DFT results

Formula; Space group; System; Method; Remark; N(E) within ~0.4 eV of E_F [states/eV per atom]
LiSb; P4/mmm, no. 123; -; r2SCAN; doubtful; 0.328
NbWMo₂Se₈; Pmm2, no. 25; -; LAK; -; 0.241
NiCo₂S₄ (nickel cobalt sulfide); I4₁/amd, no. 141; Cu dopant on a Ni site, 1 of 4 replaced; LDA; -; 0.497
Hg (mercury); P6/mmm, no. 191; neutral interstitial O, 27-atom simulation cell; PBEsol; -; 0.286
CoNi₂B₃; C2/m, no. 12; -; PBE; -; 0.386
Li₂CuSn; F-43m, no. 216; Ni dopant on a Cu site, x_Ni = 25%; r2SCAN; doubtful; 0.335
Nb₂Cr₂CN; P4mm, no. 99; F dopant on a N site, 1 of 4 replaced; r2SCAN; -; 0.451
ordered Hf₀.₅Ti₀.₅SeTe; P3m1, no. 156; -; r2SCAN+rVV10; doubtful; 0.241